| Formula | Space group | Functional | Result | measured |
|---|---|---|---|---|
| K2TiS3 | Cmc21 | GGA-PBE | crystal density 2.25 g/cc; cohesive energy E_c 4.09 eV atom⁻¹ | - |
| wolframite-type indium vanadate | P2/c | r²SCAN | crystal density 5.79 g/cc; energy relative to competing phases 57 meV per atom; cohesive energy E_c 5.30 eV atom⁻¹ | InVO4 (phase not stated): density = 4.61 g/cm³ (crystalline phase) |
| CaNH | Pnma | r²SCAN | crystal density 2.68 g/cc; energy relative to competing phases 32 meV per atom; cohesive energy E_c 3.96 eV atom⁻¹ | - |
| AgBaTeF | P4/nmm | r²SCAN | crystal density 6.48 g/cc; energy relative to competing phases -46 meV per atom; cohesive energy E_c 4.21 eV atom⁻¹ | - |
| Ta3As2O10F | C2 | r2SCAN+rVV10 | crystal density 6.24 g/cc; energy relative to competing phases 56 meV per atom; cohesive energy E_c 6.33 eV atom⁻¹ | - |
| lanthanum oxycarbonate (La2O2(CO3)) | Ama2 | GGA-PBE | crystal density 5.24 g/cc; energy relative to competing phases 20 meV per atom; cohesive energy E_c 6.80 eV atom⁻¹ | - |
| Ni2VO4F | I41/amd | r2SCAN+U | crystal density 4.29 g/cc | - |
| vanadium(III) oxyfluoride (VOF) | Ama2 | r2SCAN+rVV10 | crystal density 4.41 g/cc; energy relative to competing phases 20 meV per atom; cohesive energy E_c 5.88 eV atom⁻¹; density of states at the Fermi energy 0.14 per eV per atom | VOF (rutile, P42/mnm): density = 4.46 g/cm³ (directly observed density) |